Simulation summary

According to r²SCAN-L, titanium ruthenium cobalt silicide (TiRuCo2Si5) [No. 156] has a theoretical band gap of 0.0 eV.
At the TM level, benitoite-type BaSi4O9 shows a theoretical band gap of 4.3 eV.
According to PBEsol, intermetallic LiVIrAl [No. 216] (in the LiTaIrAl lattice) has a theoretical band gap of 0.0 eV.
According to PBEsol+DMFT, intermetallic FeCo3 [No. 221] has a theoretical band gap of 0.0 eV.
According to PBEsol+D3(BJ), HgSbP [R3m] has a theoretical band gap of 0.0 eV.
According to rVV10, hafnium tin selenide (HfSnSe4) [No. 2] (P-1 ordering, 58% unlike pairs) has a theoretical band gap of 0.0 eV.
At the PBEsol+DMFT level, titanium chromium boride (TiCrB4) [No. 191] shows a theoretical band gap of 0.0 eV.
At the HSE06 level, Ga4B3N7 [No. 160] shows a theoretical band gap of 4.0 eV.
At the PBE0 level, barium scandium aluminum oxide (BaScAlO4) [No. 74] shows a theoretical band gap of 4.7 eV.
At the vdW-DF-cx level, TiNb4 [C2/m] (+0.8% uniaxial strain along [100]) shows a theoretical band gap of 0.0 eV.
At the GW (G0W0@r²SCAN) level, GeC2N2Se2 [No. 2] shows a theoretical band gap of 3.3 eV.
At the HSE06 level, Pb5SnSe6 [P-3m1] shows a theoretical band gap of 0.6 eV.
Experimentally, Li (phase not stated) has a band gap of 0 eV (a metal, no gap). At the r2SCAN level, hcp metallic lithium shows a theoretical band gap of 0.0 eV.
According to PBE0, C16H6N4O4 [No. 4] (6 GPa) has a theoretical band gap of 2.3 eV.
At the vdW-DF2 level, Sn3Te4 [C2/m] (remark: doubtful: it relaxed to a cell whose proportions differ from the given one's by over 8%) shows a theoretical band gap of 0.0 eV.
At the PBEsol level, ZnAl4Sb4S [No. 160] shows a theoretical band gap of 0.3 eV.
At the AM05 level, intermetallic Ba4Pt [No. 221] ((001) in-plane biaxial strain of +1.5%) shows a theoretical band gap of 0.0 eV.
According to vdW-DF2, lanthanum rhodium platinum silicide (LaRhPtSi2) [No. 129] has a theoretical band gap of 0.0 eV.
According to LDA, barium strontium thallium oxide (BaSrTl4O4) [No. 10] has a theoretical band gap of 1.3 eV.
According to evGW0@r²SCAN, C15H10O2 [No. 2] has a theoretical band gap of 3.8 eV.
According to mBEEF, LiLuCl4 [I41/a] has a theoretical band gap of 5.5 eV.
Experiment gives SnTe (rock salt) a band gap of 0.18 eV (300 K, direct). According to HSE06, tin monotelluride (SnTe) [No. 62] has a theoretical band gap of 0.7 eV.
According to r2SCAN, gold indium antimonide (Au3InSb2) [No. 63] (+1% uniaxial deformation along [100]) has a theoretical band gap of 0.0 eV.
At the PBEsol level, Ag2SiTe3 [No. 44] (+1.5% uniaxial deformation along [100]) shows a theoretical band gap of 0.0 eV.
At the TASK level, sodium lanthanum yttrium sulfide (Na2LaYS4) [No. 10] shows a theoretical band gap of 3.6 eV.
According to HSE06, NaInAsH [No. 186] has a theoretical band gap of 1.6 eV.
According to LDA (VWN), nickel carbide (Ni2C) [No. 136] (in the Ni2N lattice) has a theoretical band gap of 0.0 eV.
According to HSE06, titanium aluminum carbide (Ti5Al2C3) [No. 166] ((11-20) in-plane biaxial strain of +1%) has a theoretical band gap of 0.0 eV.
When Cu2ZnSnSe4 (I-4) is measured, the band gap is 1.05 eV (single crystal, electrolyte electroreflectance). According to PBEsol+D3(BJ), kesterite Cu2ZnSnSe4 [I-4] has a theoretical band gap of 0.0 eV.
According to HSE06, cobalt nickel zirconium silicide (CoNiZrSi2) [No. 22] (in the CoPdZrSi2 lattice) has a theoretical band gap of 0.0 eV.
At the PBEsol level, SnGe12Si [No. 160] (8 GPa) shows a theoretical band gap of 0.0 eV.
According to HSE03+SOC, niobium sulfide (Nb3S2) [No. 139] has a theoretical band gap of 0.0 eV.